First-principles data

tetragonal Sr₂CuWO₆ [I4/m], +0.75% biaxial strain parallel to (100)
functional: optB88-vdW
electronic density of states near the Fermi level (within about 0.2 eV): 0.298 states/eV per atom